DFT results

Sc₅SbSe₄ [Immm] was studied in r2SCAN+rVV10, where its energy of formation equals -1.68 eV/atom.

Pt₅Ag₇ [P3̄m1] was studied in vdW-DF3-opt2, where its energy of formation equals -0.04 eV/atom.

TbCoGa₅ [P4/mmm] was studied in r2SCAN, where its energy of formation equals -0.46 eV/atom.

Within r2SCAN, orthorhombic SmCoO₃ is found to have an energy of formation of -2.56 eV/atom.

Mg₂Ru₃O₈ [C2/m] was studied in r2SCAN, where its energy of formation equals -1.64 eV/atom.

Within r2SCAN, Fe₅Ge₂B [I4/mcm] is found to have an energy of formation of -0.01 eV/atom.

Within r2SCAN+rVV10, Ca₃Ga₄O₉ [Cmm2] is found to have an energy of formation of -2.62 eV/atom.

Sc₅As₂ [C2/c] was studied in r2SCAN, where its energy of formation equals -0.91 eV/atom.

Within r2SCAN, DyAl₂ [Fd3̄m] is found to have an energy of formation of -0.59 eV/atom.

Within HSE06, Al₂GeTe [I4̄2d] is found to have an energy of formation of -0.28 eV/atom.

Within r2SCAN, Sr₃Ca₃Ru₄O₁₄ [P1] is found to have an energy of formation of -2.24 eV/atom.

claudetite II (As₂O₃) [P2₁/c] was studied in r2SCAN+rVV10, where its energy of formation equals -1.29 eV/atom. Experiment gives it a formation enthalpy of -654.8 kJ/mol (monoclinic (claudetite), 298 K).

Within r2SCAN+rVV10, RbScF₄ [Pmmn] is found to have an energy of formation of -3.92 eV/atom.

Within HSE06+D3, AlSiTe₃ [P3̄1m] is found to have an energy of formation of -0.33 eV/atom.

Zn₅SeS₄ [I4̄m2] was studied in r2SCAN, where its energy of formation equals -0.95 eV/atom.

Within r2SCAN, RhCu4 [I4/m] is found to have an energy of formation of 0.02 eV/atom.

La₂Cu₂Cd [Cmmm] was studied in r2SCAN, where its energy of formation equals -0.27 eV/atom.

GaAl₃N₄ [Pm] was studied in HSE06, where its energy of formation equals -1.27 eV/atom.

Within r2SCAN, Mg₃MoN₄ [Pmn2₁] is found to have an energy of formation of -1.01 eV/atom.

Within r2SCAN, Sc₅Se₈ [C2/m] is found to have an energy of formation of -1.82 eV/atom.

Ti₉O₂N₄ [P3̄c1] was studied in r2SCAN, where its energy of formation equals -1.85 eV/atom.

Cu₂BeGeTe₄ [I4̄2m] was studied in r2SCAN+rVV10, where its energy of formation equals -0.17 eV/atom.

Within r2SCAN, Bi₂MgO₄ [C2/m] is found to have an energy of formation of -1.72 eV/atom.

MnBO₃ [C2/c] was studied in r2SCAN+U, where its energy of formation equals -2.35 eV/atom.

TiW [Cmmm] was studied in PBEsol, where its energy of formation equals -0.02 eV/atom.

Within HSEsol, Ag3Se4Cl [C2] is found to have an energy of formation of -0.14 eV/atom.

Rh3Al4 [R-3m] was studied in r2SCAN+D4, where its energy of formation equals -0.97 eV/atom.

CaHf₄Se₈ [R3̄m] was studied in r2SCAN, where its energy of formation equals -1.64 eV/atom.

Within r2SCAN, Ba3TaAs3O [Pnma] is found to have an energy of formation of -1.71 eV/atom.

La₄Zn₂O [Fd3̄m] was studied in r2SCAN, where its energy of formation equals -1.05 eV/atom.

Within r2SCAN, Tl₄Nb₂O₇ [P3̄m1] is found to have an energy of formation of -1.92 eV/atom.

ZrPd₂ [I4/mmm] was studied in r2SCAN+rVV10, where its energy of formation equals -0.78 eV/atom.